First-principles data

When a (11-20)-oriented SnPdAuAg surface (space group P3m1, No. 156) (4.6 Å film) is calculated with HSE06 hybrid DFT, the WF is 4.62 eV.
When the (110) surface of Mn2FeGa (space group F-43m) (4.0 Å film) is calculated with HISS, the calculated band gap is 0.00 eV.